First-principles data

CaBi6O4(PO4)4 (P-1); r2SCAN; bulk modulus: 69 GPa
Ca$_2$Ni$_3$CuSi$_2$ (P3m1); r2SCAN; bulk modulus: 86 GPa
norbergite-type Fe$_3$BO$_6$; r2SCAN+U; bulk modulus: 197 GPa
La$_6$PN$_4$ (Cmcm); r2SCAN; bulk modulus: 84 GPa